When orthorhombic MgCoNi (space group No. 63) is calculated with DFT (r2SCAN), the shear modulus G is 58 GPa and the Young's modulus of elasticity is 149 GPa.